CsNa3Se6 in Cm; HSE06@PBE; computed minimum direct energy gap: 1.557 eV
ordered Ge$_{0.3}$Si$_{0.7}$ in Imm2, #44, +1.6% isotropic strain within the (001) plane; PET-MAD-S 1.6 (machine-learned potential); average volume per atom: 21 Å³/atom
CuPt-ordered InSb$_{0.5}$As$_{0.5}$ in R3m, #160; DFT-PBEsol (remark: doubtful); electronic DOS in a window of about ±0.2 eV centered on the Fermi energy: 0.035 states/eV per atom
Hg$_2$BiBr in R$\bar{3}$m, #166, at 6 GPa; DFT-PBEsol; electronic DOS in a window of about ±0.2 eV centered on the Fermi energy: 0.442 states/eV per atom; Fermi-surface average of v$_F$: 6.848 10⁵ m/s